First-principles data

| Crystal | Space group | Case | Method | Theoretical energy gap [eV] |
|---|---|---|---|---|
| C17H13F3O5S | P-1 | at 2 GPa | TASK | 1.83 |